Simulation summary

| Compound | System | Method | Remark | Result |
|---|---|---|---|---|
| free-standing (010) slab of monoclinic (P21/c) ZrO$_{2}$ with 6 cation layers | exchange of one O for 2 Cl on both faces, 1 per face per 27 Å² cell | HSE06 on r2SCAN+rVV10 geometries | this method missed its lab check; the k-mesh can miss a band edge | ionization energy from the bulk VBM averaged over both surfaces 9.31 eV |
| wurtzite Al0.75Sc0.25N with compensating vacancies on 4.17% of the cation sites and compensating vacancies on 4.17% of the N sites | stress-free, one quasi-random Al34Sc12N46 cell | r2SCAN+rVV10 | - | a-axis length 3.246 Å; c-axis lattice constant 4.935 Å |
| bare tungsten(110) | reaction MoF6 → MoF5* + F* at a full inhibitor layer of pyridine (bound by pyridine → C5H4N* + ½ H2; 4.7 per nm²), less one molecule per cell,, slab cell with a surface area of 1.48 nm² | optB88-vdW//r2SCAN+rVV10 | not checked against measurements; the inhibitors move aside, over an unknown barrier | energy change of reaction from isolated reactants to adsorbed products -3.14 eV |
| elementary step BF$_{2}$* → BF* + F* on B-covered Mo(321) with 23.4 preadsorbed B atoms per nm² | lateral cell area: 1.11 nm² | r2SCAN+rVV10//rev-vdW-DF2 | not checked against measurements; the surface itself rearranges; the layer rearranges into a lower form than its reference; the layer has a lower arrangement that the search missed | reaction energy at infinite separation of the adsorbed species 0.21 eV |
| a-InGaZnO$_{4}$ (low density, 5.53 g/cc) | O atom (bonded to 1 In, 1 Ga and 1 Zn; 2.86 Å from the defect) at an O vacancy (charge +2; the missing O was bonded to 2 Ga and 1 Zn; nearest metals Ga at 1.8 Å, Zn at 2.0 Å, Ga at 2.1 Å, Ga at 3.3 Å and Ga at 3.7 Å) | LAK on r2SCAN geometries | such values missed their lab check; a learned potential made the glass | oxygen-17 quadrupolar coupling C_Q 3.96 MHz |
| amorphous In-Ga-Zn oxide (In:Ga:Zn = 4:2:3) | O atom (neighbours Zn at 1.89 Å (which has 4 O), Zn at 1.96 Å (4 O), In at 2.19 Å (6 O), In at 2.39 Å (6 O); 2.31 Å from the defect) with the most spin in its sphere at interstitial H (charge 0; as H on metal; nearest metals Zn at 1.8 Å, In at 2.0 Å, Zn at 3.1 Å, In at 3.1 Å and Zn at 3.1 Å) | HSE06 on r2SCAN geometries | a learned potential made the glass; the structure isn't a minimum in HSE06; this form is never the stable one in HSE06 | s-orbital spin population in the atom's PAW sphere 0.006 electrons; p-electron spin moment of the atom within its PAW sphere 0.236 electrons |
| polar o-Hf$_{0.5}$Zr$_{0.5}$O$_{2}$ with 6.25% of the cations replaced by La and 1.56% of the O sites left vacant as compensation | ε$_{xx}$ = ε$_{yy}$ = -3% referred to the polar phase's (001) plane, this phase's own lowest-energy orientation, one SQS realization, Hf$_{15}$Zr$_{15}$La$_{2}$O$_{63}$ | HSE06 on r2SCAN+rVV10 geometries | not checked against measurements | energy of the highest filled state with respect to the polar Pca2_1 film's, with the anions as the alignment reference -0.10 eV; ΔE$_{CBM}$ vs polar Pca21 film (anion alignment) -0.26 eV |
| bare copper(111) | Hf(NO3)4 adsorbed on a full inhibitor layer of acetylacetone (enol) (bound by Hacac → C5H7O2* + ½ H2; 2.7 per nm²), slab cell with a surface area of 1.48 nm² | optB88-vdW//r2SCAN+rVV10 | not checked against measurements; the inhibitors move aside, over an unknown barrier | adsorption energy of the intact molecule, negative when bound -1.61 eV |